Calculated properties

| Formula | Symmetry | Theory | Remark | Mixing enthalpy with respect to C2/m TiZn2Al5 and C2/m ZrZn2Al5 [meV atom⁻¹] |
|---|---|---|---|---|
| ZrTiZn4Al10 | P-1 | BEEF-vdW | doubtful: it includes the strain energy of another functional's geometry | 6.070 |